Compound & Case & Functional & Remark & Result \\
\hline
amorphous InGaZnO4 (cooled at 3 K/ps) & O atom (bonded to 1 In, 1 Ga and 1 Zn; 2.93 Å from the defect) at interstitial H (charge +1; as a hydroxyl; nearest metals Ga at 2.5 Å, Ga at 2.5 Å, In at 2.7 Å, In at 2.7 Å and In at 3.0 Å) & r²SCAN & such values missed their lab check; a learned potential made the glass & quadrupole coupling C_Q of ¹⁷O 5.19 MHz; field-gradient asymmetry η 0.17 \\
a-SiO2 with a surface OH coverage of 4.1 per nm² & dicobalt hexacarbonyl tert-butylacetylene adsorbed, 1.45 nm² surface unit cell, gas-phase pressure of 10 Pa & transition-state theory on rev-vdW-DF2//r²SCAN+rVV10 & not checked against measurements; one patch of a glass that a learned potential made; the slab has a lower form & log10 of the equilibrium fractional coverage by the intact molecule, ignoring reactions (250 °C) -7.9 \\
clean (-111) face of HfO2 in the monoclinic phase & Hf atom (bonded to 4 N, and to 2 O of the surface) of intact adsorbed Hf(NMe2)4, surface concentration Γ = 0.76 nm⁻² & PBEsol ΔSCF on r²SCAN+rVV10 geometries & its lab check passed, but had no case like this; its calibration, in a metal, may not carry over; less sure for a transition metal in a compound & core-level Hf 4f7/2 binding energy (from the vacuum level of the adsorbate-free surface, calibrated to one measured line) 20.29 eV \\